Calculated properties

TlAlPAs (space group P3m1, #156), (11-20) face, 6.2 Å thin film; PBE+D3; ionization potential 5.25 eV
In6PAs5 (space group P3m1, #156), neutral P antisite on the As site (site 2 of 5), simulation box of 36 atoms; GGA-PBE; mean outward shift of the defect site's first shell of neighbours -0.068 Å; largest shift of a host atom 0.071 Å
CoNiSi4 (space group P4/mmm); GGA-PBEsol; density of states within about 0.4 eV of the Fermi level 0.191 states/eV per atom
NaMo3Se3 (space group P63/m), (0001) surface, 9.0 Å film; SevenNet-0+D3(BJ) (machine-learned potential); surface energy 1.16 J/m²
LiAl3, (100) thin film, thickness ≈ 10 Å, Mg substituted for the outermost Al; LDA; density of states within about 0.2 eV of the Fermi level 0.409 states/eV per atom
Li3AgCl3Br (space group I4mm, #107), (100) face, 7.8 Å thin film; HSE03; electron affinity 2.77 eV
W3MoS8 (space group Pmm2, #25), neutral Li interstitial, 24-atom supercell, referenced to the pure elements; optB88-vdW (remark: doubtful: it includes the strain energy of another functional's geometry); formation energy -0.23 eV
ZnAg3 (space group P63/mmc, #194), neutral O interstitial, simulation box of 24 atoms; GGA-PBEsol (remark: doubtful); density of states within about 0.4 eV of the Fermi level 0.243 states/eV per atom
HgTiN2 (space group P3m1, #156), (11-20) face, 3.4 Å thin film; HSE06; electron affinity 2.40 eV
MnVN2 (space group R-3m, #166), (11-20) face, 4.3 Å thin film; GGA-PBE; mean distance to the nearest neighbour 1.980 Å; distance between the film's outermost nuclei 2.865 Å; shortest distance between two atoms 1.908 Å
SnGeTe2 (space group Cm, #8), (010) face, 8.6 Å thin film; LAK; ionization potential 4.43 eV
full-Heusler MnCo2Si, (110) face, 5.9 Å thin film; GGA-PBE; net magnetic moment 1.07 μB per atom
MoFe2B4 (space group Immm, #71), (001) face, 12.5 Å thin film; r²SCAN (remark: doubtful: it includes the strain energy of another functional's geometry); surface energy 2.05 J/m²
Y2CaSe4 (space group Fd-3m, #227); GGA-PBEsol; formation energy -1.88 eV per atom
NaPb (space group P4/mmm, #123), (110) face, 4.8 Å thin film; GGA-PBE; work function 3.28 eV
Be3ZnTe4 (space group R3m, #160), Be-site Ag (site 1 of 3), substitution level 1/12; LDA (remark: doubtful); net spin moment of the cell 0.209 μB; largest spin moment on one atom 0.024 μB
3R graphite (carbon), free-standing 2D crystal, 1-layer; LDA (remark: doubtful); work function 4.48 eV [measured: C (graphene): work function 4.56 eV (monolayer, one layer, transferred onto Al2O3/Al foil, KPFM)]
TaWSe4 (space group C2/m); PBE+D3(BJ); volume 20.5 Å³ per atom
SnGeSi2O8 (space group C2, #5); GGA-PBE; formation energy -2.06 eV per atom
CsRbGe2Cl6 (space group Pm, #6); PET-OMat-S (machine-learned potential); transverse speed of sound in a polycrystal 0.975 km/s; elastic Debye temperature 98.36 K
YInAl10N12 (space group P-1, #2); LAK; energy of mixing from YAl5N6 and InAl5N6 in the C2/m structure -4.035 meV/atom
SiGe (space group Pmma), neutral Ge-on-Si antisite, under -1.2% of biaxial strain in the (100) plane ({110} on the underlying cubic axes), 32-atom cell, Si-rich; GGA-PBEsol; formation energy -0.01 eV
WTaC2 (space group P-6); PET-OMAD-S (machine-learned potential); formation energy -0.03 eV per atom
NbMoS4 (space group C2/m, #12); PBE+D3(BJ); mean spacing of the layers 5.936 Å